Computed values

compound & symmetry & theory & remark & formation energy [eV per atom] \\
\hline
tetragonal AgBiCr$_2$O$_8$ & No. 82 & r2SCAN & doubtful: it includes the strain energy of another functional's geometry & -1.54 \\